Compound  Space group  Case  Theory  Remark  Result
Mn₂CoSn  Imm2, orthorhombic  (010)-oriented surface  r2SCAN meta-GGA  -  surface energy per unit area 1.3 J/m2
Bi2NiO6  P42/mnm  -  r²SCANh  -  enthalpy of formation -1.0 eV atom⁻¹
K₃I₂Br  P-3m1, trigonal  -  AFQMC on cohesion (with the RPA's size correction)  -  cohesive energy from auxiliary-field quantum Monte Carlo 2.96 eV atom⁻¹; fraction of the cohesive energy due to electron correlation 26 %
Ag2Au3  P4/m  (100) surface  r2SCAN meta-GGA  -  surface energy per unit area 1.1 J/m2
Rb₂K₂OBr₂  I4/mmm, tetragonal  -  r²SCAN+rVV10  -  enthalpy of formation -1.7 eV atom⁻¹
Y3Cu  Pnma  (021) surface  r2SCAN meta-GGA  -  E_vac − E_F 3.2 eV
FeSe₂  Pbca, orthorhombic  -  r2SCAN meta-GGA  -  net magnetization 0.0 μB/atom
Ti4NbN4  I4/m  (310) surface  r2SCAN meta-GGA  -  E_vac − E_F 3.0 eV
La12Ni6Te  Im-3  (110) surface, another cut, no spin  r2SCAN meta-GGA  perhaps lowered by a distortion  surface energy per unit area 0.7 J/m2
double perovskite Sr₂YSbO₆  -  (10-1)-oriented surface  r2SCAN meta-GGA  -  surface energy per unit area 1.4 J/m2
RuAsTe  P2₁/c, monoclinic  -  r2SCAN meta-GGA  -  cell volume per atom 20 Å3/atom
Br₃Cl  P-1, triclinic  -  rev-vdW-DF2  -  enthalpy of formation 0.0 eV atom⁻¹